Calculated properties

Q: What does r2SCAN+rVV10 give for the (110) facet of AgPb3 [P4/mmm, No. 123]?
A: The E_surf is 0.59 J m⁻².

Q: What does r²SCAN give for the (01-12) facet of Cu11Zn4GeSe16 [R3m, No. 160]?
A: The E_surf is 0.44 J m⁻².

Task: estimate the r²SCAN result for the (0001) facet of Y3Zn2Al2Ge4As [R3m, No. 160].
Answer: E_surf 0.63 J m⁻²

Task: estimate the r²SCAN result for the (0001) surface of AgInP4S6 [P3].
Answer: E_surf 0.02 J m⁻²

Task: estimate the r²SCAN result for the (10-14) surface of LaIn(BO3)2 [R-3].
Answer: E_surf 0.76 J m⁻²

Q: What does r2SCAN+rVV10 give for the (001) surface of LiGeNbO5 [P21/c]?
A: The E_surf is 1.15 J m⁻².

Q: What does r²SCAN give for the (211) facet of cubic Laves phase LuCo2?
A: The E_surf is 1.90 J m⁻².

Q: What does r²SCAN give for the (001) facet of aluminium tantalate [Pbcn, No. 60]?
A: The E_surf is 1.34 J m⁻².

Q: What does r²SCAN give for the (011) facet of Pt4SeS3 [P2, No. 3]?
A: The E_surf is 1.08 J m⁻².

Q: What does r²SCAN give for the (10-11) surface of Tc5Si3 [P63/mcm]?
A: The E_surf is 2.43 J m⁻².

Task: estimate the r²SCAN result for the (11-22) facet of ZrAg2 [P6/mmm, No. 191].
Answer: E_surf 1.47 J m⁻²

Task: estimate the PBEsol result for the (10-1) facet of Ca5Sm2Rh [C2/m, No. 12].
Answer: E_surf 0.55 J m⁻²